Computed values

Ge3Si3N8 in P-6, No. 174, (0001)-plane biaxial strain: -3% by PBE+D3 -> calculated bandgap 3.44 eV